First-principles data

Crystal	Space group	Case	Method	Remark	Result
AgGaP₂Se₆	P3̄1c	sulfur atom occupying a selenium lattice site	r²SCAN+rVV10 with HSE06 band edges	-	transition level above valence band (+1/0) 0.12 eV; transition level below conduction band (+1/0) 1.24 eV
BaAlNbO5	C2/c	O vacancy, site 8f at 0.2 0.43 0.9	HSE	further charges may be stable	transition level above valence band (+2/+1) 3.98 eV; transition level below conduction band (+2/+1) 0.50 eV
Sm₃Au₃Bi₄	I4̄3d	gold self-interstitial	DD-RSH-CAM	4f levels left out	transition level above valence band (+1/0) 0.60 eV; transition level below conduction band (+1/0) 0.00 eV
La₄N₂Se₃	C2/c	lanthanum self-interstitial	HSE	further charges may be stable	transition level above valence band (+3/+2) 1.91 eV; transition level below conduction band (+3/+2) 0.48 eV; transition level above valence band (+2/0) 2.31 eV; transition level below conduction band (+2/0) 0.08 eV
high-temperature clinoenstatite (MgSiO3)	C2/c	O vacancy, site 8f at 0.12 0.25 0.16	HSE	further charges may be stable	transition level above valence band (+2/0) 3.49 eV; transition level below conduction band (+2/0) 3.09 eV
MgCdO₂	R3m	promethium atom occupying a cadmium lattice site	HSE	4f levels left out	transition level above valence band (+1/0) 2.11 eV; transition level below conduction band (+1/0) 0.06 eV
Hg₂P₂Se₆	C2/c	chlorine atom occupying a selenium lattice site, at (0.21, 0.11, 0.16), Wyckoff 8f	HSE	-	transition level above valence band (+1/-1) 1.30 eV; transition level below conduction band (+1/-1) 0.60 eV
Mg₂HgS₃	Fdd2	magnesium-on-mercury antisite	r²SCAN with HSE06 band edges	-	transition level above valence band (+1/0) 0.10 eV; transition level below conduction band (+1/0) 2.65 eV